PdPtGeSi [Pmn2$_1$]
functional: PBE+SOC
density of states within about 0.2 eV of the Fermi level: 0.260 states/eV per atom

ordered Zr$_{0.5}$Ti$_{0.5}$Si(100) [Pmn2$_1$], film 7.4 angstroms in thickness
functional: DFT (PBEsol)
density of states within about 0.2 eV of the Fermi level: 0.609 states/eV per atom

SnCuNi$_2$(100) [Ama2], film 8.5 angstroms in thickness
functional: DFT (PBE)
density of states within about 0.2 eV of the Fermi level: 0.676 states/eV per atom

alpha-aluminum
functional: r²SCAN+D4
density of states within about 0.2 eV of the Fermi level: 0.357 states/eV per atom
mean Fermi velocity: 14.90 10⁵ m/s

cobalt aluminide, thin film exposing the (110) face, roughly 8 Å in thickness, outermost Al sites occupied by Pt
functional: DFT-LDA
density of states within about 0.2 eV of the Fermi level: 1.270 states/eV per atom
spin polarisation near the Fermi level: -51.40 %
largest spin moment on one atom: 1.289 μB

ordered In$_{0.5}$Ga$_{0.5}$(110) [Pm$\bar{3}$m], film 10.0 angstroms in thickness
functional: DFT (PBEsol)
density of states within about 0.2 eV of the Fermi level: 0.456 states/eV per atom

phi-In$_2$Ag
functional: r2SCAN meta-GGA
density of states within about 0.2 eV of the Fermi level: 0.378 states/eV per atom

B20 chromium monosilicide
functional: r2SCAN meta-GGA
density of states within about 0.2 eV of the Fermi level: 0.960 states/eV per atom

CoCuAl [F-43m], (110) surface, 3.9 Å film
functional: DFT (PBEsol)
density of states within about 0.2 eV of the Fermi level: 1.039 states/eV per atom

orthorhombic copper monotelluride
functional: DFT-LDA
density of states within about 0.2 eV of the Fermi level: 0.355 states/eV per atom
mean Fermi velocity: 7.252 10⁵ m/s

NiPdCoFe$_3$(010) [Cm], film 3.6 angstroms in thickness
functional: DFT (PBEsol)
density of states within about 0.2 eV of the Fermi level: 1.203 states/eV per atom
spin polarisation near the Fermi level: -70.69 %
largest spin moment on one atom: 2.921 μB

3R-NbS2 [R3m], sheet, 2 layers
functional: rVV10
density of states within about 0.2 eV of the Fermi level: 0.977 states/eV per atom

Cu$_2$Ni(100) [Immm], film 3.7 angstroms in thickness
functional: r2SCAN meta-GGA
remark: doubtful
density of states within about 0.2 eV of the Fermi level: 0.797 states/eV per atom

Al$_2$NiCo(100) [P2$_1$], film 4.6 angstroms in thickness
functional: r2SCAN meta-GGA
remark: doubtful
density of states within about 0.2 eV of the Fermi level: 0.711 states/eV per atom

Sn$_3$CuO$_4$ [Pmm2], two-dimensional structure, 2 monolayers
functional: r²SCAN+rVV10
density of states within about 0.2 eV of the Fermi level: 0.202 states/eV per atom

Fe, (001) film, about 10 Å thick, with Ru for the outermost Fe
functional: DFT (PBEsol)
density of states within about 0.2 eV of the Fermi level: 1.005 states/eV per atom
spin polarisation near the Fermi level: 22.83 %
largest spin moment on one atom: 2.508 μB

Ni$_2$CoSi$_6$ [Immm]
functional: DFT-LDA
density of states within about 0.2 eV of the Fermi level: 0.155 states/eV per atom

SrCdSi3 [I4mm], (100) surface, 7.0 Å film
functional: DFT (PBE)
remark: doubtful
density of states within about 0.2 eV of the Fermi level: 0.357 states/eV per atom

CuNi$_3$Pt$_2$, thin film exposing the (001) face, t$_{film}$ ≈ 12 Å, surface ∥ parent {101}_tet, Ir replacing the outermost Ni
functional: DFT (PBEsol)
density of states within about 0.2 eV of the Fermi level: 1.445 states/eV per atom
spin polarisation near the Fermi level: -14.95 %
largest spin moment on one atom: 0.424 μB

ordered Hf$_{0.5}$Zr$_{0.5}$N(100) [Pmmn], film 6.3 angstroms in thickness
functional: DFT (PBEsol)
density of states within about 0.2 eV of the Fermi level: 0.639 states/eV per atom

Au2Cu5 [C2/m]
functional: DFT (PBE)
density of states within about 0.2 eV of the Fermi level: 0.277 states/eV per atom

NbTiC$_2$ [R$\bar{3}$m]
functional: DFT (PBE)
density of states within about 0.2 eV of the Fermi level: 0.325 states/eV per atom
mean Fermi velocity: 6.031 10⁵ m/s

Zn$_3$Mn(0001) [P6$_3$/mmc], film 8.7 angstroms in thickness
functional: AM05
remark: doubtful
density of states within about 0.2 eV of the Fermi level: 0.450 states/eV per atom
spin polarisation near the Fermi level: -5.55 %

PdCoGe$_2$ [P2$_1$]
functional: DFT (PBEsol)
density of states within about 0.2 eV of the Fermi level: 0.504 states/eV per atom